DFT results

[r2SCAN] In3Se4 (Fd-3m), spin-orbit: if heavy: Allen-Dynes logarithmic average frequency ωln (r2SCAN, any SOC correction included) = 8.3 meV, clean-limit London penetration depth (r2SCAN, with any spin-orbit correction) = 80 nm, coherence length ξ of the defect-free superconductor from r2SCAN, with any correction for spin-orbit interaction = 84 nm, r2SCAN pairing gap variation over the Fermi surface, with spin-orbit correction if any = 20 %, product λ⟨ω²⟩ of EPC constant and mean square phonon frequency in r2SCAN, with any SOC correction = 134 meV²
[r2SCAN] La3YSi8 (P-4m2), spin-orbit: if heavy: Allen-Dynes logarithmic average frequency ωln (r2SCAN, any SOC correction included) = 18.9 meV, clean-limit London penetration depth (r2SCAN, with any spin-orbit correction) = 50 nm, coherence length ξ of the defect-free superconductor from r2SCAN, with any correction for spin-orbit interaction = 227 nm, r2SCAN pairing gap variation over the Fermi surface, with spin-orbit correction if any = 18 %, product λ⟨ω²⟩ of EPC constant and mean square phonon frequency in r2SCAN, with any SOC correction = 381 meV²
[r2SCAN] Nb4CN2 (Cmmm), spin-orbit: if heavy: Allen-Dynes logarithmic average frequency ωln (r2SCAN, any SOC correction included) = 21.8 meV, clean-limit London penetration depth (r2SCAN, with any spin-orbit correction) = 48 nm, coherence length ξ of the defect-free superconductor from r2SCAN, with any correction for spin-orbit interaction = 49 nm, r2SCAN pairing gap variation over the Fermi surface, with spin-orbit correction if any = 111 %, product λ⟨ω²⟩ of EPC constant and mean square phonon frequency in r2SCAN, with any SOC correction = 784 meV²
[r2SCAN] Y3AlSi5 (I41md), spin-orbit: if heavy: Allen-Dynes logarithmic average frequency ωln (r2SCAN, any SOC correction included) = 17.0 meV, clean-limit London penetration depth (r2SCAN, with any spin-orbit correction) = 68 nm, coherence length ξ of the defect-free superconductor from r2SCAN, with any correction for spin-orbit interaction = 67 nm, r2SCAN pairing gap variation over the Fermi surface, with spin-orbit correction if any = 17 %, product λ⟨ω²⟩ of EPC constant and mean square phonon frequency in r2SCAN, with any SOC correction = 469 meV²